First-principles data

[vdW-DF-C09] B1 BaSe, -1.5% axial strain along [110] at fixed cross-section (remark: doubtful): mean electron effective mass = 0.36 m_e
[LDA] NaCl-type InTe: density of states within about 0.2 eV of the Fermi level = 0.441 states/eV per atom, mean Fermi velocity = 10.51 10⁵ m/s